Computed values

compound	system	method	remark	reaction energy of the ligand's uptake [eV]
AlF<sub>3</sub> in the amorphous phase	reaction AlI2* + F* + HI(g) → AlI3* + HF(g) at a top Al atom (originally bonded to 5 F), 1.39 nm^2 surface supercell	r²SCAN+rVV10	not checked against measurements; a state may be metastable; one site of one small amorphous model	1.59
GaF<sub>3</sub>(01-12), fivefold site	reaction Ga* + TMEDA(g) → Ga(TMEDA)* (TMEDA = tetramethylethylenediamine) at a top Ga atom (originally bonded to 5 F), 2.01 nm^2 surface supercell	rev-vdW-DF2//r²SCAN+rVV10	not checked against measurements	-2.76